DFT results

compound & space group & theory & cell volume per atom [Å^3/atom] \\
\hline
Al2PSb & P-4m2, no. 115 & r2SCAN & 25 \\